First-principles data

With r2SCAN+rVV10, we obtain for Hf2 N3 Zr2 [C2/m, #12] a formation enthalpy of -1.76 eV/atom.
With r2SCAN+U, we obtain for Al4 O9 V2 [P-3c1, #165] a net magnetic moment μ of 0.00 Bohr magnetons per atom.
With r2SCAN+U, we obtain for cubic caesium manganese fluoride [Pm-3m, #221] a formation enthalpy of -3.02 eV/atom.
Calculations on Ni2SnSe3 [P-3m1] with r2SCAN+rVV10 yield a bulk modulus B_0 of 68 GPa.
Calculations on C11b Hf2Cu with r2SCAN yield a G-modulus of 60 GPa and an elastic modulus of 156 GPa.
With r2SCAN, we obtain for Ir1 Ni1 Sm1 [Imma, #74] a G-modulus of 58 GPa and an elastic modulus of 156 GPa.
Calculations on Fe1 O32 Sr16 V7 [P4/mmm, #123] with r2SCAN+U yield a formation enthalpy of -2.96 eV/atom.
Calculations on Cd1 O6 Pt1 Rh2 [Cmmm, #65] with r2SCAN yield a bulk modulus B_0 of 213 GPa.
Calculations on Cu2HgGeSe2S2 [C2] with the study of doping limits (r2SCAN, against HSE06's band edges) yield an n-type doping limit below the conduction band minimum of 0.10 eV and a p-type doping limit relative to the valence band maximum of 0.03 eV.
With r2SCAN, we obtain for pseudobrookite Sc2TiO5 a Wulff-averaged surface energy of 0.98 J m-2, a relative area of the most exposed facet family in the Wulff construction of 46 %, a degree of flatness of the equilibrium particle shape of 1.186, an elongation of the equilibrium crystal shape of 1.05, an equilibrium morphology sphericity of 0.87 and a formation energy E_f of 5 nm NPs of -3.551 eV/atom.
Calculations on K1 P3 Si2 [C2/c, #15] (element: P) with r2SCAN, initial state alone yield a mean initial-state E_B(P 2p3/2) of 127.09 eV and a range of initial-state P 2p3/2 binding energies across sites of 0.90 eV.
With HSE06+D3, we obtain for HgGeSb2 [I-42d] a volume of 29.9 Å3/atom.